Computed values

We ran r²SCAN on CaY2Al (Immm) and found that its formation energy from the elements is -0.14 eV atom⁻¹. When Mg2Zr4Ti (Cmmm) is calculated with r²SCAN, the formation energy from the elements is 0.08 eV atom⁻¹.